Computed values

## Zr3TaRu4 [Pmmm]
r²SCAN results
mean Bader basin volume (Zr): 12.8 Å³
mean Bader basin volume (Ta): 14.3 Å³
mean Bader basin volume (Ru): 20.5 Å³

## CrNi2Se4 [Imma]
r²SCAN results
mean Bader basin volume (Ni): 12.5 Å³
mean Bader basin volume (Cr): 10.3 Å³
mean Bader basin volume (Se): 23.9 Å³

## AlCu2GaO7Sr2 [Ima2]
r2SCAN+U results
mean Bader basin volume (Sr): 16.3 Å³
mean Bader basin volume (Cu): 9.7 Å³
mean Bader basin volume (Ga): 9.7 Å³
mean Bader basin volume (Al): 3.6 Å³
mean Bader basin volume (O): 13.6 Å³

## CaMgAgSn2 [I-4m2]
r²SCAN results
mean Bader basin volume (Ca): 16.3 Å³
mean Bader basin volume (Mg): 7.3 Å³
mean Bader basin volume (Ag): 26.7 Å³
mean Bader basin volume (Sn): 38.1 Å³

## C12H16N4NiO4S [C2/c]
r2SCAN+rVV10 results
mean Bader basin volume (N): 13.1 Å³
mean Bader basin volume (H): 5.0 Å³
mean Bader basin volume (Ni): 9.4 Å³
mean Bader basin volume (C): 10.9 Å³
mean Bader basin volume (O): 16.2 Å³
mean Bader basin volume (S): 3.4 Å³

## Cl12Mg5Mn [C2/m]
r2SCAN+U+rVV10 results
mean Bader basin volume (Mg): 5.4 Å³
mean Bader basin volume (Mn): 11.1 Å³
mean Bader basin volume (Cl): 30.1 Å³

## Bi5Cu4S10 [C2/m]
r²SCAN results
mean Bader basin volume (Bi): 23.0 Å³
mean Bader basin volume (Cu): 13.1 Å³
mean Bader basin volume (S): 25.1 Å³

## Ba2CaCeCu2Gd2O14Ti2 [P4mm]
r2SCAN+U results
mean Bader basin volume (Ba): 21.6 Å³
mean Bader basin volume (Ca): 11.8 Å³
mean Bader basin volume (Ce): 15.1 Å³
mean Bader basin volume (Gd): 14.4 Å³
mean Bader basin volume (Cu): 10.0 Å³
mean Bader basin volume (Ti): 6.6 Å³

## C6H5BrN2 [P21/c]
r2SCAN+rVV10 results
mean Bader basin volume (C): 10.3 Å³
mean Bader basin volume (H): 5.0 Å³
mean Bader basin volume (N): 18.5 Å³
mean Bader basin volume (Br): 40.8 Å³

## CrMn2Zn [P4/mmm]
r²SCAN results
mean Bader basin volume (Cr): 13.8 Å³
mean Bader basin volume (Mn): 13.8 Å³
mean Bader basin volume (Zn): 15.2 Å³

## HfNbNi14 [P4/mmm]
r²SCAN results
mean Bader basin volume (Hf): 11.6 Å³
mean Bader basin volume (Nb): 12.2 Å³
mean Bader basin volume (Ni): 11.4 Å³

## Ba3AsN [P63/mmc]
r2SCAN+rVV10 results
mean Bader basin volume (Ba): 27.9 Å³
mean Bader basin volume (As): 48.5 Å³
mean Bader basin volume (N): 16.6 Å³

## Al7Cu2La2Y [R-3m]
r²SCAN results
mean Bader basin volume (La): 23.0 Å³
mean Bader basin volume (Y): 17.1 Å³
mean Bader basin volume (Cu): 22.8 Å³
mean Bader basin volume (Al): 17.8 Å³

## CrFe7 [Fm-3m]
r²SCAN results
mean Bader basin volume (Cr): 11.2 Å³
mean Bader basin volume (Fe): 12.3 Å³

## Zn2TeF8 [C2/m]
r²SCAN results
mean Bader basin volume (Zn): 8.8 Å³
mean Bader basin volume (Te): 13.2 Å³
mean Bader basin volume (F): 14.2 Å³

## CsK2UF6 [R3]
r2SCAN+U results
mean Bader basin volume (Cs): 38.3 Å³
mean Bader basin volume (K): 20.1 Å³
mean Bader basin volume (U): 21.9 Å³
mean Bader basin volume (F): 19.1 Å³

## BaPtP [P21/c]
r2SCAN+rVV10 results
mean Bader basin volume (Ba): 26.8 Å³
mean Bader basin volume (Pt): 25.2 Å³
mean Bader basin volume (P): 22.4 Å³

## Y5ScRu6 [Immm]
r²SCAN results
mean Bader basin volume (Y): 14.1 Å³
mean Bader basin volume (Sc): 10.7 Å³
mean Bader basin volume (Ru): 24.3 Å³

## IrTi2V [P4/mmm]
r²SCAN results
mean Bader basin volume (Ti): 10.5 Å³
mean Bader basin volume (V): 16.6 Å³
mean Bader basin volume (Ir): 22.5 Å³

## Na3PuSe6V2 [C2/m]
r²SCAN results
mean Bader basin volume (Na): 9.5 Å³
mean Bader basin volume (Pu): 20.1 Å³
mean Bader basin volume (V): 11.4 Å³
mean Bader basin volume (Se): 33.2 Å³

## Hf3Nb2Ge3 [P63/mcm]
r²SCAN results
mean Bader basin volume (Hf): 16.6 Å³
mean Bader basin volume (Nb): 15.5 Å³
mean Bader basin volume (Ge): 21.4 Å³

## HfSc5 [Amm2]
r²SCAN results
mean Bader basin volume (Sc): 19.5 Å³
mean Bader basin volume (Hf): 44.1 Å³

## Ba3NbP4 [Pnma]
r2SCAN+rVV10 results
mean Bader basin volume (Ba): 27.9 Å³
mean Bader basin volume (Nb): 17.1 Å³
mean Bader basin volume (P): 32.4 Å³

## MgS (magnesium monosulfide) [R3m]
r²SCAN results
mean Bader basin volume (Mg): 6.3 Å³
mean Bader basin volume (S): 39.0 Å³